First-principles data

crystal, symmetry, functional, lowest Γ-point phonon frequency excluding acoustic modes (imaginary reported as negative) [1/cm]
YRu2P2, I4/mmm, hybrid DFT (HSE06), 106.0
Zr₃ScCd₄, I4mm, MACE-MPA-0 (machine-learned potential), 67.30